Simulation summary

GGA-PBE run on TiTaAl₂ (Pmmm), point defect Mo_Ta, 1 in 8 finished: density of states within about 0.4 eV of the Fermi level = 0.634 states/eV per atom
GGA-PBEsol run on Si₃C₂Ge (Pmm2), point defect Ga_Si (site 2 of 4), 1 in 12 finished: substitution energy = -0.3 eV
r2SCAN meta-GGA run on Hf₃TiC₂N₂ (P4mm), (110) surface plane, 6.8 Å film finished: density of states within about 0.2 eV of the Fermi level = 0.237 states/eV per atom
MACE-MPA-0 (machine-learned potential) run on InGaSe₂, sheet finished: formation energy = -0.6 eV per atom
r2SCAN meta-GGA run on Th₃Ge₂ (P4/mbm), (101) surface plane, 7.3 Å film finished: mean distance to the nearest neighbour = 2.899 Å, distance between the film's outermost nuclei = 6.186 Å, shortest distance between two atoms = 2.581 Å
MACE-MPA-0+D3(BJ) (machine-learned potential) run on In₂Al₂P₃As (Pm), point defect Si_As, 1 in 4 finished: substitution energy = 1.4 eV
GGA-PBEsol run on Co3Pd (Imm2), (100) surface, 5.1 Å film finished: mean distance to the nearest neighbour = 2.384 Å, distance between the film's outermost nuclei = 4.225 Å, shortest distance between two atoms = 2.353 Å
DFT-LDA run on InTe, (110) film, about 13 Å thick finished: density of states within about 0.2 eV of the Fermi level = 0.495 states/eV per atom
DFT-LDA run on Ca₂PtZn (Amm2) (remark: doubtful: it includes the strain energy of another functional's geometry) finished: formation energy = -0.6 eV per atom
MACE-MPA-0+D3(BJ) (machine-learned potential) run on LaCeO3 (P3m1), neutral La vacancy, 30-atom cell, from the pure elements finished: formation energy = 3.8 eV
r2SCAN+SOC run on TiTaSi₄ (Amm2) finished: density of states within about 0.4 eV of the Fermi level = 0.389 states/eV per atom
GGA-PBEsol run on rutile manganous fluoride (P4₂/mnm), point defect Cu_Mn, 1 in 8 finished: net spin moment of the cell = 3.999 μB, largest spin moment on one atom = 4.512 μB
MACE-MPA-0 (machine-learned potential) run on PdNiSi₂ (P2₁/m) finished: volume = 13 Å³ per atom
DFT-LDA run on PbSnSeS (C2) finished: density = 7.096 g/cm³, mean distance to the nearest neighbour = 2.831 Å, lattice constant a = 8.294 Å, lattice constant b = 8.391 Å, lattice constant c = 7.175 Å, β of the conventional cell = 125.0 °
GGA-PBE run on RhCo (R-3m), (10-11) surface, 4.5 Å film finished: net magnetic moment = 1.2 μB per atom
revPBE run on In₂AsSb (P3m1), point defect In_Sb⁰, under +1% of biaxial strain in the (0001) plane, 36-atom cell finished: theoretical gap between filled and empty levels = 0.000 eV